| formula | system | method | remark | result |
|---|---|---|---|---|
| P2O5-SiO2 glass with an atomic ratio Si:P of 8:1 (model composition Si32P4O74) | reaction Si-O + CH3OH → Si-OCH3 + H-O of one molecule with one Si-O bond, one site selected for low TS energy, d(Si–O) = 1.63 Å, ∠Si–O–P = 155°, attacked Si with 4 O neighbors, leaving O with 1 P and 1 Si | r2SCAN+rVV10 | this method missed its lab check on reaction energies; the glass is a bond-switching model | energy of reaction from the separated gas molecule and glass, negative when energetically favored -0.43 eV |
| the reaction H2* → 2 H* on Al/Ir-terminated IrAl(110) precovered with 11.7 H per nm² | 1.02 nm² cell | RPBE//rev-vdW-DF2 | not checked against measurements | reaction energy at infinite separation of the adsorbed species -0.77 eV |
| SiOₓ glass (x = 1.75, simulated as Si40O70) | reaction Si-O + H2 → Si-H + H-O of one molecule with one Si-O bond, one bond chosen as representative, 1.62 Å long, coordination 4 O at the attacked Si and 2 Si at the leaving O, angle at that O 125° | PBE0-D3(BJ) on r2SCAN+rVV10 geometries | the same calculation in r2SCAN+rVV10 missed its lab check on reaction energies; the glass is a bond-switching model | energy of reaction from the separated gas molecule and glass, negative when energetically favored 1.51 eV |
| uncovered Pt(111) surface | reaction OMe* → O* + CH3* (ligand's decomposition on a metal; following MeOH → OMe* + H), 1.07 nm² slab cell | rev-vdW-DF2//r2SCAN+rVV10 | not checked against measurements; its electronic state is in doubt | reaction energy -0.05 eV |
| Al(CH3)ClI* → AlClI* + CH3* step on Al-terminated D0₂₃ ZrAl3(110) | - | RPBE//rev-vdW-DF2 | this method puts whole depositions too far uphill | reaction energy at infinite separation of the adsorbed species 0.10 eV |
| O2* → 2 O* on Rh(100) | - | RPBE//rev-vdW-DF2 | not checked against measurements | reaction energy at infinite separation of the adsorbed species -2.09 eV |
| Si2N2O with an amorphous structure | reaction Si-N + H2S → Si-SH + H-N of one molecule with one Si-N bond, a single 1.69 Å bond taken as typical, Si under attack has 3 Si–N and 1 Si–O bonds, leaving N bridges 3 Si with angles of 121° and 139° to the attacked bond | r2SCAN+rVV10 | this method missed its lab check on reaction energies; a learned potential made the glass; other bonds change too; the attacked bond doesn't fully break | energy of reaction from the separated gas molecule and glass, negative when energetically favored 1.94 eV |
| Ge(100)-(2×1), with one H on each dimer atom | etch step I(g) → I (on its neighbour Ge), with the surface's Ge-Ge (the named bond) parted, and Ge-H formed (the first reaction of I• near the Ge-Ge dimer bond of (*Ge)2(*GeH)GeI), 1.28 nm² cell | rev-vdW-DF2//r2SCAN+rVV10 | not checked against measurements; its electronic state is in doubt; without the halogen atom's spin-orbit coupling | reaction energy relative to the separated reactants -1.26 eV |
| the reaction TiCpCl3* + SiH3* → TiCpCl2* + SiH3Cl* on Si/Ti-terminated Ti5Si3(0001) | - | RPBE//rev-vdW-DF2 | this method puts whole depositions too far uphill; the program warned about an electronic state; an adsorbate's ring lies on the surface, and has nearly left its metal | reaction energy at infinite separation of the adsorbed species -0.46 eV |
| cleavage of HCHO* into CH2* and O* on Al/Cu-terminated η2-CuAl(001) (setting with b shortest and a longest) | - | rev-vdW-DF2 | not checked against measurements | reaction energy at infinite separation of the adsorbed species -0.76 eV |
| Langmuir–Hinshelwood step CoCl2* + Si* → CoCl* + SiCl* on Si-precovered (16.1 Si per nm²), Si-terminated CoSi2(111) | simulation cell of 1.12 nm² in the surface plane | r2SCAN+rVV10//rev-vdW-DF2 | this method puts whole depositions too far uphill; it may split as it lands | reaction energy at infinite separation of the adsorbed species 0.00 eV |
| the reaction Si2H6* → 2 SiH3* on Si-terminated NbSi2(10-12) precovered with 7.8 CH3 per nm² | 1.53 nm² cell | rev-vdW-DF2 | not checked against measurements; the surface itself rearranges; an adsorbed state may be short-lived; it may split as it lands; the layer rearranges into a higher form than its reference, and a lower one may exist; may include a further rebuilding of the surface | reaction energy at infinite separation of the adsorbed species -0.62 eV |